First-principles data

[r²SCAN] fcc Rh symmetric tilt Σ5 (210)/[001] GB with Zn solute, substituting for Rh 3.7 Å from the boundary plane, one solute atom per 0.81 nm² (remark: this method missed its lab check): segregation energy relative to a substitutional site in bulk Rh (negative = favorable segregation) = -0.10 eV